Calculated properties

compound & case & functional & bond order (Wiberg) of the Si–Si linkage to the departing fragment & charge of the central Si in Knizia's intrinsic atomic orbital scheme [e] & IAO-derived partial atomic charge on the Si being displaced [e] & WBI(Si–O, forming) \\
\hline
first transition state in the aqueous oxidation of the Si-Si bond of Si(NH2)3-SiH3 (a cluster model of silicon-rich nitride) by H2O2 & 3 further explicit waters, etchant at 1 mol/L, multistep oxidation; at this point: Si-O forms & ωB97M-V/SMD//B3LYP-D4 & 0.92 & 1.35 & 0.34 & 0.16 \\